Simulation summary

| compound | symmetry | method | resistivity ρ at 300 K [micro-ohm cm] |
|---|---|---|---|
| BaIr2In6Ga3 | P6/mmm | PBEsol | 27.1 |
| NiGaSb | F-43m | r2SCAN | 11.3 |
| KThPt2Sb2 | P-3m1 | r2SCAN | 45.6 |
| Ti5Al2C3 MAX phase | - | r2SCAN | 15.8 |
| Ti2P (titanium phosphide) | No. 189 | r2SCAN | 147.1 |
| Sc2ON | R-3m | r2SCAN | 11.2 |
| BaNiSn3 | I4mm | PBEsol | 19.3 |
| NiPtInSb (nickel platinum indium antimonide) | No. 156 | r2SCAN | 10.5 |
| Sc3Ru3SiAs2 | No. 189 | PBEsol | 21.0 |
| LiYCu2P2 | P-3m1 | r2SCAN | 38.4 |
| MgAl2Si2 (magnesium aluminum silicide) | No. 164 | r2SCAN | 71.0 |
| LaAl2C2 | P-3m1 | r2SCAN | 25.3 |